Computed values

## BaPbSr2Hf4O12 (I4/mmm), +1% biaxial strain in the (001) plane
r2SCAN results
electron effective mass m*: 0.83 m_0

## double perovskite Ba<sub>2</sub>ScTaO<sub>6</sub> (Fm-3m, #225)
PBEsol results
lowest zone-center optical phonon frequency (negative if imaginary): 85.90 cm^-1
mean high-frequency relative permittivity: 5.030
long-wavelength index of refraction (isotropic average): 2.243
birefringence (n<sub>e</sub> − n<sub>o</sub>): 0.000